Simulation summary

- amorphous InGaZnO$_{4}$ generated with a cooling rate of 270 K/ps, O atom (bonded to 1 In and 2 Ga; to 1 In, 2 Ga and 1 Zn without the defect; 1.71 Å from the defect) at interstitial H (charge -1; as a hydroxyl; nearest metals Zn at 2.1 Å, Ga at 2.3 Å, Ga at 2.5 Å, In at 2.9 Å and In at 3.2 Å): LAK on r2SCAN geometries (remark: such values missed their lab check; a learned potential made the glass; metals trap two of the electrons, and in HSE06 such forms are almost never as stable as charge +1; includes a lasting rearrangement of the glass; the sign means little, as η is near 1) quadrupole coupling C_Q of ¹⁷O -3.72 MHz